Calculated properties

| Compound | Theory | Remark | Result |
|---|---|---|---|
| single Co adatom on Al(111) with Mo in a quarter of its top layer | RPBE | not checked against measurements; the adatom is metastable, as it's lower once it enters or rearranges the surface; the adatom is partly embedded, or the surface buckles under it; functionals disagree on its spin; the added element's arrangement is assumed | adatom migration barrier for hopping in the most favorable direction 0.962 eV; energy barrier for the exchange mechanism with a surface atom 0.263 eV |
| adsorbed Mn monomer on compressively strained Cu(111) (3%, biaxial) | RPBE | not checked against measurements | adatom migration barrier for hopping in the most favorable direction 0.020 eV |
| a single Ru adatom on Pt(111) under 3% of biaxial tension | r2SCAN+rVV10 | not checked against measurements; the slab's magnetism may be an artefact | adatom migration barrier for hopping in the most favorable direction 0.442 eV; energy barrier for the exchange mechanism with a surface atom 0.856 eV |
| single Mn adatom on clean MgO(100) | rev-vdW-DF2 | the same calculation in r2SCAN+rVV10 missed its lab check on barriers | adatom migration barrier for hopping in the most favorable direction 0.510 eV |
| single Co adatom on Ta(110) with Ag in a quarter of its top layer | r2SCAN+rVV10 | not checked against measurements; functionals disagree on its spin; the added element's arrangement is assumed | adatom migration barrier for hopping in the most favorable direction 0.761 eV; energy barrier for the exchange mechanism with a surface atom 0.626 eV |
| Mg monomer on monolayer WSe2 | r2SCAN+rVV10 | this method missed its lab check on barriers | adatom migration barrier for hopping in the most favorable direction 0.037 eV |
| single Ge adatom on bare Ti-terminated TiN(111) | RPBE | the same calculation in r2SCAN+rVV10 missed its lab check on barriers; the program warned about an electronic state; the slab's magnetism may be an artefact | adatom migration barrier for hopping in the most favorable direction 0.218 eV |
| Hf_1 on Ag(100) | PBEsol | the same calculation in r2SCAN+rVV10 missed its lab check on barriers | adatom migration barrier for hopping in the most favorable direction 0.775 eV; energy barrier for the exchange mechanism with a surface atom 0.363 eV |
| single Co adatom on clean TaC(100) | r2SCAN+rVV10 | this method missed its lab check on barriers; functionals disagree on its spin | adatom migration barrier for hopping in the most favorable direction 0.188 eV |
| Pd_1 on Ru(10-10) | PBEsol | the same calculation in r2SCAN+rVV10 missed its lab check on barriers | adatom migration barrier for hopping in the most favorable direction 0.335 eV; adatom migration barrier for hopping in the second most favourable direction 1.217 eV |
| single Bi atom adsorbed on graphene | rev-vdW-DF2 | the same calculation in r2SCAN+rVV10 missed its lab check on barriers; a barrier under about 0.01 eV isn't resolved; the search for paths was incomplete | adatom migration barrier for hopping in the most favorable direction 0.002 eV |
| lone hafnium adatom on otherwise adsorbate-free β-Mo2N(001) | RPBE | the same calculation in r2SCAN+rVV10 missed its lab check on barriers | adatom migration barrier for hopping in the most favorable direction 0.726 eV |
| N_1 on Nb(110) | PBEsol | the same calculation in r2SCAN+rVV10 missed its lab check on barriers | adatom migration barrier for hopping in the most favorable direction 1.292 eV |
| single Mg adatom on 4H-SiC(0001), with one H on each top Si atom | PBEsol | the same calculation in r2SCAN+rVV10 missed its lab check on barriers; a barrier under about 0.01 eV isn't resolved | adatom migration barrier for hopping in the most favorable direction 0.007 eV |